Computed values

Formula & System & Functional & Remark & Result \\
\hline
wurtzite AlN with 16.7% La on the cation sublattice & (0001) film at 0% biaxial strain, one quasi-random Al40La8N48 cell & DFT-r2SCAN & the same calculation in HSE06 missed its lab check & theoretical bandgap (counting any defect levels) 2.84 eV \\
C–H bond scission of adsorbed CH to C* and H* on Mo(111) & - & rev-vdW-DF2 & - & TS C···H distance (bond cleavage) 1.49 angstrom; modulus of the imaginary harmonic frequency of the transition structure on a rigid slab 1096 cm-1; q_ads(TS), net Bader charge -1.26 e; ΔZPE‡ (forward) -0.15 eV \\
hydroxylated monoclinic ZrO2(-111), with 2.3 terminal OH, 2.3 bridging OH and 2.3 H2O per nm² & reaction O-H* + Hf(NEtMe)4 → O-Hf(NEtMe)3* + HNEtMe (first ligand exchange), 1.33 nm² cell & r2SCAN+rVV10 & the saddle covers only a later part of the step & transition-state interatomic distance of the H–N bond made in the reaction 1.04 angstrom; transition-state interatomic distance of the Hf–O bond made in the reaction 3.21 angstrom; TS bond length of the O–H bond that is cleaved 1.67 angstrom; TS bond length of the Hf–N bond that is cleaved 2.32 angstrom; lower bound on ν‡ (imaginary mode, absolute value) 33 cm-1 \\
reaction Cu(CF3C(O)CC(CF3)O)(vtms)* → Cu(vtms)* + CF3C(O)CC(CF3)O* on Cu(111) & vtms: vinyltrimethylsilane, SiC5H12 & r2SCAN+rVV10//rev-vdW-DF2 & the same calculation in rev-vdW-DF2 missed its lab check; no saddle was found on the path; the top lies below the separated reactants or products & energy barrier of the proposed pathway from the adsorbed reactant 0.07 eV \\